With r²SCAN+rVV10//rev-vdW-DF2, we obtain for dissociation of adsorbed C₂H₂ into 2 adsorbed CH on Ru(0001) at an O precoverage of 3.9 nm⁻² (periodic surface cell of 1.02 square nanometres) (remark: the same calculation in rev-vdW-DF2 missed its lab check on clean surfaces' barriers) an activation barrier from the adsorbed reactant of 0.94 eV, a reverse activation barrier from the separately adsorbed products of 0.90 eV and an energy of the transition state less that on the clean surface, both relative to the gas of 0.74 eV.
With r²SCAN+rVV10//rev-vdW-DF2, we obtain for NHNH* → 2 NH* on Mo(321) (remark: the same calculation in rev-vdW-DF2 missed its lab check) an activation barrier from the adsorbed reactant of 0.20 eV and an energy of the transition state relative to the gas-phase reactant of -3.67 eV.